Simulation summary

[transition-state theory on ωB97M-V//r2SCAN+rVV10] amorphous SiO2 with 4.1 OH per nm², bis(dimethylamino)dimethylsilane adsorbed, 1.45 nm² cell (remark: not checked against measurements; one patch of a glass that a learned potential made; the slab has a lower form): Arrhenius activation energy Ea,des for desorption of the intact molecule, T = 250 °C = 1.13 eV, log10 k_des (k_des in s⁻¹) for desorption of the intact molecule at 150 °C = 6.7, log10 k_des (k_des in s⁻¹) for desorption of the intact molecule at 250 °C = 9.3, log10 k_des (k_des in s⁻¹) for desorption of the intact molecule at 350 °C = 11.0, log10 k_des (k_des in s⁻¹) for desorption of the intact molecule at 450 °C = 12.3
[transition-state theory on r2SCAN+rVV10] amorphous TiO2 with 4.1 OH/nm², H2O adsorbed on a full inhibitor layer of trimethoxy(propyl)silane (bound by Si(nPr)(OMe)3 + H* → SiC5H13O2* + CH4O; 2.0 per nm²), lateral cell area: 1.46 nm² (remark: this method missed its lab check on layers' densities and losses; one patch of a glass that a learned potential made; the reference surface relaxed to a lower form): Arrhenius activation energy Ea,des for desorption of the intact molecule, T = 250 °C = 0.80 eV, log10 of the pre-exponential factor for molecular desorption in s⁻¹ at 250 °C = 16.1, log10 k_des (k_des in s⁻¹) for desorption of the intact molecule at 150 °C = 6.6, log10 k_des (k_des in s⁻¹) for desorption of the intact molecule at 250 °C = 8.4, log10 k_des (k_des in s⁻¹) for desorption of the intact molecule at 350 °C = 9.7, log10 k_des (k_des in s⁻¹) for desorption of the intact molecule at 450 °C = 10.5
[transition-state theory on optB88-vdW//r2SCAN+rVV10] TiN(100) (clean surface), MoCl5 adsorbed on a full inhibitor layer of pyridine (bound by pyridine → C5H4N* + ½ H2; 4.5 per nm²), lateral cell area: 1.78 nm² (remark: not checked against measurements; each molecule is taken to wait as the bound ion; its electronic state is in doubt; the adsorbed precursor is ionized, so this holds only at about one per cell; with estimated vibrations): Arrhenius activation energy Ea,des for desorption of the intact molecule, T = 400 °C = 2.09 eV, log10 k_des (k_des in s⁻¹) for desorption of the intact molecule at 250 °C = -3.3, log10 k_des (k_des in s⁻¹) for desorption of the intact molecule at 400 °C = 1.2, log10 k_des (k_des in s⁻¹) for desorption of the intact molecule at 550 °C = 4.0
[transition-state theory on optB88-vdW//r2SCAN+rVV10] Al2O3 (amorphous, 7.2 surface F per nm²), (dimethylamino)trimethylsilane adsorbed, lateral cell area: 1.11 nm² (remark: not checked against measurements; one patch of a glass that a learned potential made; the slab has a lower form): Arrhenius activation energy Ea,des for desorption of the intact molecule, T = 250 °C = 1.87 eV, log10 k_des (k_des in s⁻¹) for desorption of the intact molecule at 150 °C = -2.5, log10 k_des (k_des in s⁻¹) for desorption of the intact molecule at 250 °C = 1.8, log10 k_des (k_des in s⁻¹) for desorption of the intact molecule at 350 °C = 4.7, log10 k_des (k_des in s⁻¹) for desorption of the intact molecule at 450 °C = 6.7
[transition-state theory on optB88-vdW//r2SCAN+rVV10] amorphous HfO2 with 6.7 OH/nm², HfCl4 adsorbed on a full inhibitor layer of iodoethane (bound by EtI → C2H5* + I*; 1.7 per nm²), less one molecule per cell,, lateral cell area: 1.19 nm² (remark: not checked against measurements; one patch of a glass that a learned potential made; with estimated vibrations): Arrhenius activation energy Ea,des for desorption of the intact molecule, T = 250 °C = 2.33 eV, log10 k_des (k_des in s⁻¹) for desorption of the intact molecule at 150 °C = -9.7, log10 k_des (k_des in s⁻¹) for desorption of the intact molecule at 250 °C = -4.3, log10 k_des (k_des in s⁻¹) for desorption of the intact molecule at 350 °C = -0.7
[transition-state theory on optB88-vdW//r2SCAN+rVV10] clean (0001) facet of Ru, (cyclopentadienyl)trimethoxohafnium adsorbed on a full inhibitor layer of aniline (bound by aniline → C6H6N* + ½ H2; 1.9 per nm²), less one molecule per cell,, lateral cell area: 1.57 nm² (remark: not checked against measurements; with estimated vibrations): Arrhenius activation energy Ea,des for desorption of the intact molecule, T = 250 °C = 1.63 eV, log10 k_des (k_des in s⁻¹) for desorption of the intact molecule at 150 °C = 3.6, log10 k_des (k_des in s⁻¹) for desorption of the intact molecule at 250 °C = 7.4, log10 k_des (k_des in s⁻¹) for desorption of the intact molecule at 350 °C = 9.9
[transition-state theory on optB88-vdW//r2SCAN+rVV10] bare W(110), Mo(CO)6 adsorbed on a full inhibitor layer of 1-hexyne (bound by BuCCH → C6H9* + ½ H2; 5.4 per nm²), less one molecule per cell,, 1.48 nm² cell (remark: not checked against measurements; its electronic state is in doubt; with estimated vibrations): Arrhenius activation energy Ea,des for desorption of the intact molecule, T = 250 °C = 0.49 eV, log10 k_des (k_des in s⁻¹) for desorption of the intact molecule at 150 °C = 10.5, log10 k_des (k_des in s⁻¹) for desorption of the intact molecule at 250 °C = 11.7, log10 k_des (k_des in s⁻¹) for desorption of the intact molecule at 350 °C = 12.4
[transition-state theory on rev-vdW-DF2//r2SCAN+rVV10] clean (110) facet of Mo, methoxo(methyl)bis(methylcyclopentadienyl)hafnium adsorbed, lateral cell area: 1.12 nm² (remark: this method missed its lab check on desorption; crowded by its periodic images; the adsorbed molecule has a nearly broken bond): Arrhenius activation energy Ea,des for desorption of the intact molecule, T = 250 °C = 2.54 eV, log10 k_des (k_des in s⁻¹) for desorption of the intact molecule at 150 °C = -9.2, log10 k_des (k_des in s⁻¹) for desorption of the intact molecule at 250 °C = -3.4, log10 k_des (k_des in s⁻¹) for desorption of the intact molecule at 350 °C = 0.5, log10 k_des (k_des in s⁻¹) for desorption of the intact molecule at 450 °C = 3.3
[transition-state theory on optB88-vdW//r2SCAN+rVV10] clean (111) facet of Cu, RuO4 adsorbed on a full inhibitor layer of (dimethylamino)dimethyl(octyl)silane (bound by SiMe2(nOct)(NMe2) → SiC12H28N* + ½ H2; 1.3 per nm²), less one molecule per cell,, lateral cell area: 1.48 nm² (remark: not checked against measurements; with estimated vibrations): Arrhenius activation energy Ea,des for desorption of the intact molecule, T = 250 °C = 3.05 eV, log10 k_des (k_des in s⁻¹) for desorption of the intact molecule at 150 °C = -19.3, log10 k_des (k_des in s⁻¹) for desorption of the intact molecule at 250 °C = -12.3, log10 k_des (k_des in s⁻¹) for desorption of the intact molecule at 350 °C = -7.6
[transition-state theory on ωB97M-V//r2SCAN+rVV10] a-Si3N4 slab terminated by NH2 (4.3 nm⁻²) and NH (4.3 nm⁻²), hexanethiol adsorbed, lateral cell area: 1.16 nm² (remark: not checked against measurements; one patch of a glass that a learned potential made; the slab has a lower form): Arrhenius activation energy Ea,des for desorption of the intact molecule, T = 250 °C = 0.81 eV, log10 k_des (k_des in s⁻¹) for desorption of the intact molecule at 150 °C = 8.2, log10 k_des (k_des in s⁻¹) for desorption of the intact molecule at 250 °C = 10.1, log10 k_des (k_des in s⁻¹) for desorption of the intact molecule at 350 °C = 11.3, log10 k_des (k_des in s⁻¹) for desorption of the intact molecule at 450 °C = 12.2
[transition-state theory on ωB97M-V//r2SCAN+rVV10] Si(100)-(2×1), with one H on each dimer atom, carrying the product of Mo(CO)6 → Mo(CO)5* + CO, H2 adsorbed, lateral cell area: 1.18 nm² (remark: not checked against measurements): Arrhenius activation energy Ea,des for desorption of the intact molecule, T = 250 °C = 0.01 eV, log10 k_des (k_des in s⁻¹) for desorption of the intact molecule at 150 °C = 11.9, log10 k_des (k_des in s⁻¹) for desorption of the intact molecule at 250 °C = 12.0, log10 k_des (k_des in s⁻¹) for desorption of the intact molecule at 350 °C = 12.0, log10 k_des (k_des in s⁻¹) for desorption of the intact molecule at 450 °C = 11.9
[transition-state theory on optB88-vdW//r2SCAN+rVV10] Cu2O(100) model of the Cu native oxide, with 5.6 bridging OH sites per nm², (ethylcyclopentadienyl)(pyrrolyl)ruthenium adsorbed, lateral cell area: 1.43 nm² (remark: not checked against measurements): Arrhenius activation energy Ea,des for desorption of the intact molecule, T = 250 °C = 1.11 eV, log10 k_des (k_des in s⁻¹) for desorption of the intact molecule at 150 °C = 4.7, log10 k_des (k_des in s⁻¹) for desorption of the intact molecule at 250 °C = 7.3, log10 k_des (k_des in s⁻¹) for desorption of the intact molecule at 350 °C = 9.0, log10 k_des (k_des in s⁻¹) for desorption of the intact molecule at 450 °C = 10.2
[transition-state theory on ωB97M-V//r2SCAN+rVV10] hydroxylated m-ZrO2(-111) surface (4.5 bridging OH/nm²), tricarbonyl(trimethylenemethane)ruthenium adsorbed on a full inhibitor layer of aniline (bound by aniline + OH* → C6H6N* + H2O; 2.3 per nm²), less one molecule per cell,, lateral cell area: 1.33 nm² (remark: not checked against measurements; with estimated vibrations): Arrhenius activation energy Ea,des for desorption of the intact molecule, T = 250 °C = 1.03 eV, log10 k_des (k_des in s⁻¹) for desorption of the intact molecule at 150 °C = 4.6, log10 k_des (k_des in s⁻¹) for desorption of the intact molecule at 250 °C = 7.0, log10 k_des (k_des in s⁻¹) for desorption of the intact molecule at 350 °C = 8.6